First-principles data

We ran PBEsol ΔSCF on r²SCAN+rVV10 geometries on a Hf atom (bonded to 4 Cl, and to 4 Cu of the surface) of intact adsorbed HfCl4 on Cu(111) (clean surface) (coverage 1.14 per nm²) (remark: not checked against measurements; less sure for a transition metal in a compound) and found that its core-level Hf 4f7/2 binding-energy shift (relative to Hf bonded to 4 Cl in gaseous HfCl4, after adding the adsorbate-free surface's work function) is -3.22 eV. We ran r²SCAN+rVV10 on Pt(MeCp)Me3 adsorbed on TiN(111), with a full layer of O in the places of the next N, and H on one O in three (coverage 1.08 per nm², intact) (remark: an idealized termination) and found that its net Bader charge on the adsorbate is 0.02 e and its work function change on adsorption is 0.01 eV. When the reaction O-Ti(OiPr)3* + O3 → O-Ti(OiPr)2(OCMe2-OOOH)* (oxidant's insertion; following O-H* + Ti(OiPr)4 → O-Ti(OiPr)3* + iPrOH; the grafted Ti is bonded to one O and one OH of the surface) on hydroxylated anatase TiO2(001) with 4.7×10¹⁴ cm⁻² terminal OH groups (1.28 nm² cell) is calculated with transition-state theory on r²SCAN+rVV10 (remark: not checked against measurements; one determinant describes ozone poorly), the log10 of the rate of crossing the barrier in s⁻¹ (from the gas at 1 Torr, per free site, 300 °C) is 4.8 and the log10 of the rate of crossing the barrier in s⁻¹ (from the gas at 1 Torr, per free site, 400 °C) is 4.4. We ran HSE06 on r²SCAN geometries on an In atom (neighbours O at 2.06, 2.10, 2.13 and 2.17 Å; H at 1.85 Å; nearest metal Ga at 3.10 Å; 1.85 Å from the defect) at an O vacancy holding one H (charge +1; as H on metal; the missing O was bonded to 2 In and 1 Zn; nearest metals In at 1.9 Å, In at 2.2 Å, Zn at 3.0 Å, Ga at 3.2 Å and In at 3.7 Å) in amorphous InGaZnO_x (In/Ga/Zn molar ratio 3/1/1) (remark: such values missed their lab check, which had only other elements; a learned potential made the glass; includes a lasting rearrangement of the glass) and found that its quadrupole coupling C_Q of ¹¹⁵In is 137 MHz and its field-gradient asymmetry η is 0.80. When the reaction AlI* + H* → Al* + HI* on Al-terminated Al3Ti(110) is calculated with harmonic transition-state theory on rev-vdW-DF2 (remark: this method missed its lab check on barriers; only an estimate, as no saddle converged), the log10 of the forward rate constant in s⁻¹ (200 °C, per site at unit coverages) is -7.0, the log10 of the forward rate constant in s⁻¹ (300 °C, per site at unit coverages) is -3.4, the log10 of the forward rate constant in s⁻¹ (400 °C, per site at unit coverages) is -0.9 and the log10 of the backward rate constant in s⁻¹ (300 °C, per site at unit coverages) is 9.2. When an O-vacancy defect near the SiO2/Si(001) interface, structure 2 (1.4 Å into the amorphous SiO2 from interface 1, at a site bonded to 2 Si, Fermi level at the VBM of Si, against O2 molecules) is calculated with HISS (remark: one site in one model; not checked against measurements), the formation energy (charge 0) is 5.25 eV. When Mo migration by the vacancy mechanism in α-Ti in P63/mmc (path: the lowest for long-range travel, on Ti's site, paired with a vacancy of Ti) is calculated with GGA-PBEsol (remark: a rival form or path lies close; this method missed its lab check), the migration volume (positive if pressure raises the barrier) is -1.5 Å³, the slope of the migration barrier with tensile biaxial strain in the (001) plane is 55 meV/%, the slope of the migration barrier with tensile strain under uniaxial stress along [100] (minimum over orientations) is 10 meV/% and the slope of the migration barrier with tensile strain under uniaxial stress along [100] (maximum over orientations) is 28 meV/%. We ran RPBE//rev-vdW-DF2 on the reaction CH3CO* → CH3C* + O* on Ni(111) (remark: not checked against measurements) and found that its reaction energy (each species adsorbed separately) is -0.42 eV. We ran RPBE//rev-vdW-DF2 on the reaction HCN* → CN* + H* on Al/Co-terminated CoAl(110) (remark: not checked against measurements) and found that its reaction energy (each species adsorbed separately) is -0.11 eV. We ran optB88-vdW//rev-vdW-DF2 on the bond scission of adsorbed WOF that gives WO* and F* on tungsten (110) (remark: this method puts whole depositions too far uphill) and found that its reaction energy (each species adsorbed separately) is 1.05 eV. When a 5-layer stack of WSe2 in AbA CaC AbA CaC AcA stacking (sites lettered from the bottom, anions in capitals) is calculated with HSE06 on r²SCAN+rVV10 geometries (remark: not checked against measurements), the conduction band minimum relative to the vacuum above (at 0.53 of the way from Γ to K) is -3.585 eV, the share of the conduction band minimum on layer 1 from the bottom is 6 %, the share of the conduction band minimum on layer 2 from the bottom is 20 %, the share of the conduction band minimum on layer 3 from the bottom is 25 %, the share of the conduction band minimum on layer 4 from the bottom is 33 % and the share of the conduction band minimum on layer 5 from the bottom is 16 %. When an O atom (bonded to 3 In at 2.09 to 2.14 Å) in amorphous InGaZnO_x (In/Ga/Zn molar ratio 10/1/1) (defect-free, quenched sample 3) is calculated with r²SCAN with semicore states (remark: such values missed their lab check; a learned potential made the glass), the quadrupole coupling C_Q of ¹⁷O is 4.82 MHz.